Simulation summary

Task: estimate the r2SCAN+rVV10 result for a Mo atom (in C12H30MoN4; bonded to 4 N, and to W of the surface) of reacted Mo(NtBu)2(NMe2)2 (split into C10H24MoN3 (on W) and C2H6N (on W)) on bare W(110) slab (adsorbate coverage of 0.67 per nm²) (remark: other products may be lower).
Answer: shortest Mo-N bond distance 1.99 Å, largest bonded Mo–N distance 2.59 Å, adsorbate–substrate bond distance d(Mo–W) 2.66 Å and height above the topmost non-hydrogen atom of the adsorbate-free surface 2.3 Å